Simulation summary

Zn₄Mg₄P₁₂ON₂₄ (No. 215) | HSE06 | calculated E_g 3.86 eV